First-principles data

Sc2MgS4 (space group Fd-3m) | GGA-PBEsol | maximum zone-centre vibrational frequency of the computational cell 363.6 cm-1
(001)-oriented tetragonal CaAg$_{4}$P$_{2}$ surface (space group #136), film 10.2 angstroms in thickness | v2-sregTM | D(E) averaged from about 0.2 eV below to about 0.2 eV above E$_{F}$ 0.183 states/eV per atom
(11-20)-oriented rhombohedral Nb$_{2}$AuC surface (space group #160), film 9.4 angstroms in thickness | GGA-PBEsol | D(E) averaged from about 0.2 eV below to about 0.2 eV above E$_{F}$ 0.600 states/eV per atom
FrCuF3 (space group I4/mcm), (100) surface, 9.9 Å film | GGA-PBEsol | surface energy σ 0.2 J/m2
cubic PtGaSi (space group #216), Cu incorporated on the Si sublattice, 1 out of 8 | r²SCAN | lattice parameter a 5.837 Å | mean dopant–neighbour distance over the 4 closest atoms 2.619 Å | volume change per atom -0.423 %
trigonal Pt$_{3}$TeS$_{2}$Se$_{3}$ (space group #156) | GFN1-xTB (tight binding) | D(E) averaged from about 0.4 eV below to about 0.4 eV above E$_{F}$ 0.311 states/eV per atom
orthorhombic germanous oxide (GeO) (space group #29) | r2SCAN+rVV10 | V/N 16 Å^3/atom
(100)-oriented orthorhombic K$_{2}$TlPO$_{4}$ surface (space group #44), film 14.2 angstroms in thickness | HSE06 | theoretical minimum direct band gap 3.618 eV
V5S8 (space group C2/m), In substituting for V (site 3 of 3), 1 in 10 | r²SCAN (remark: doubtful: the cells may be in different spin or electronic states, so their differences needn't come from the stated change) | D(E) averaged from about 0.4 eV below to about 0.4 eV above E$_{F}$ 0.378 states/eV per atom
trigonal CsCdTlCl$_{6}$ (space group #149), neutral Kr interstitial defect, relative to the pure elements, supercell of 27 atoms | HSE06 | formation energy E$_{f}$ 0.5 eV
(100)-oriented tetragonal LaPt$_{2}$Zn$_{2}$ surface (space group #139), film 6.0 angstroms in thickness | GGA-PBEsol (remark: doubtful) | D(E) averaged from about 0.2 eV below to about 0.2 eV above E$_{F}$ 0.341 states/eV per atom
monoclinic Mg$_{2}$Ir$_{3}$Zn$_{6}$ (space group #12) | PET-OMAD-S (machine-learned potential) | heat of formation -0.2 eV per atom
CrB-type VB (space group Cmcm), (100) surface, 9.0 Å film | GGA-PBEsol | surface energy σ 4.8 J/m2
tetragonal YbCoIn$_{5}$ (space group #123), Pb incorporated on the In sublattice (12-fold site), 1 out of 20 | PET-OMat-S (machine-learned potential) | energy of substitution 0.4 eV
(10-10)-oriented hexagonal Ca$_{3}$NiIn$_{3}$Ge$_{2}$ surface (space group #189), film 6.3 angstroms in thickness | r2SCAN+rVV10 | WF 3.6 eV
rhombohedral lead metastannate (PbSnO$_{3}$) (space group #148), (11-20) surface plane, film 8.2 angstroms in thickness | HSE06 | ionisation energy 7.0 eV
tetragonal Mg$_{3}$AgIn$_{12}$ (space group #123) | PET-MAD-S 1.6 (machine-learned potential) | elastic constant C$_{44}$ 5.07 GPa | isotropic Poisson ratio (VRH) 0.431
cubic Mn$_{2}$FeAl (space group #216) | PBEsol+DMFT | largest long-lived d-shell local moment in the paramagnetic state 3.175 Bohr magnetons | largest instantaneous d-shell moment m$_{inst}$ 3.432 Bohr magnetons
tolbachite (copper dichloride), atomically thin sheet, N = 3 layers | rev-vdW-DF2 | average nearest-neighbour interatomic distance 2.286 Å | height difference Δz between the highest and lowest atoms 14.17 Å | mean interlayer distance 5.711 Å
monoclinic Ti$_{5}$Ta$_{5}$W$_{2}$ (space group #12), neutral W-on-Ta antisite (site 3 of 3), 36-atom host supercell | r²SCAN | D(E) averaged from about 0.4 eV below to about 0.4 eV above E$_{F}$ 1.245 states/eV per atom
(100)-oriented tetragonal Rh$_{3}$Pt surface (space group #139), film 5.7 angstroms in thickness | HSE06 (remark: doubtful: it includes the strain energy of another functional's geometry) | surface energy σ 2.4 J/m2
trigonal ordered LiTaSe$_{1.5}$S$_{0.5}$ (space group #156) | HSE06 | theoretical largest E$_{g}$ near the Fermi energy 1.034 eV | theoretical highest occupied to lowest unoccupied eigenvalue gap 1.034 eV
(110)-oriented tetragonal NbRh$_{8}$ surface (space group #139), film 11.4 angstroms in thickness | r²SCAN | average nearest-neighbour interatomic distance 2.665 Å | slab thickness d between the centres of the outermost atoms 9.448 Å | shortest interatomic distance 2.651 Å
VNi8 (space group I4/mmm), (110) surface, 10.4 Å film | MACE-MPA-0 (machine-learned potential) | surface energy σ 2.6 J/m2
In2Te (space group Cmcm), (100) surface, 6.5 Å film | HSE06 | WF 4.3 eV
Hf2ZrIrAu2Al3 (space group Amm2), Ti substituting for Zr, 1 in 4 | HSE06 | energy of substitution 0.7 eV
Zr3TiSeTe7 (space group P3m1), neutral Ti-on-Te antisite (site 6 of 7), 36-atom cell | r2SCAN+D3(BJ)-ATM | D(E) averaged from about 0.4 eV below to about 0.4 eV above E$_{F}$ 0.580 states/eV per atom
Ga3AlP3As (space group Pmm2), neutral Ga-on-As antisite (next to 4 Al), 32-atom cell, from the pure elements | r²SCAN | formation energy E$_{f}$ 3.2 eV
(11-20)-oriented hexagonal Mg$_{2}$RuSn surface (space group #194), film 9.1 angstroms in thickness | MS-B86bl | theoretical E$_{g}$ 0.0 eV
trigonal Sc$_{10}$Ge$_{3}$Te$_{3}$ (space group #157), As incorporated on the Ge sublattice, 1 out of 9 | r²SCAN | lattice parameter a 8.220 Å | length of lattice vector c 5.812 Å | mean dopant–neighbour distance over the 11 closest atoms 3.037 Å | volume change per atom -0.160 %
(001)-oriented scheelite-type calcium molybdenum oxide surface (space group #88), film 11.3 angstroms in thickness | r²SCAN | electron affinity 4.0 eV
Nb2Co2In (space group P4/mbm) | GGA-PBEsol | D(E) averaged from about 0.2 eV below to about 0.2 eV above E$_{F}$ 0.729 states/eV per atom